Simulation summary

r2SCAN meta-GGA gives the (3 1 0) face of V4TaC5 (I4/m, No. 87) a γ_surf of 1.5 J/m². r2SCAN meta-GGA gives the (2 1 1) face of RhMgSm4 (F-43m, No. 216) a γ_surf of 1.1 J/m². r2SCAN meta-GGA predicts that the (1 0 1) face of Sn12Zn2K4Ge9 (P4_2/mmc, No. 131) has a γ_surf of 0.6 J/m². r²SCAN+U predicts that the (1 0 0) face of Mo2ZnO4 (Fd-3m, No. 227) has a γ_surf of 1.5 J/m². r2SCAN meta-GGA gives the (112) surface of Cs2GeSi (I-4c2) (remark: may be polar) a γ_surf of 0.2 J/m². r2SCAN meta-GGA gives the (0 0 1) face of Zn5Rb2Sb4 (Cmcm, No. 63) a γ_surf of 0.3 J/m². r2SCAN meta-GGA gives the (0 0 1) face of Rh2BaSb2 (I4/mmm, No. 139) a γ_surf of 0.5 J/m². r2SCAN meta-GGA predicts that the (3 3 1) face of Re2MoTa (Fm-3m, No. 225) has a γ_surf of 3.3 J/m². r²SCAN+rVV10 predicts that the (0 3 1) face of Ga6LiSi (Imma, No. 74) has a γ_surf of 1.0 J/m². r2SCAN meta-GGA gives the (20-21) face of AlCu3 (P6_3/mmc, No. 194) a γ_surf of 1.6 J/m². r2SCAN meta-GGA predicts that the (2 1 1) face of TaTiAgBaO6 (F-43m, No. 216) (remark: may be polar) has a γ_surf of 2.0 J/m². r²SCAN+rVV10 gives the (1 1 1) face of In4As3Te (I-42m, No. 121) a γ_surf of 0.5 J/m². r2SCAN meta-GGA gives the (0 0 1) face of Cd2SeS (I-42d, No. 122) a γ_surf of 0.5 J/m². DFT (PBEsol) gives the (1 1 -2) face of actinium sesquioxide (C2/m, No. 12) (remark: may be polar) a γ_surf of 0.9 J/m². r²SCAN+rVV10 gives the (1 1 0) face of Sb3AsO6 (P2_1, No. 4) a γ_surf of 0.5 J/m². r²SCAN+rVV10 gives the (0 1 0) face of InSi2P (Pca2_1, No. 29) a γ_surf of 0.8 J/m².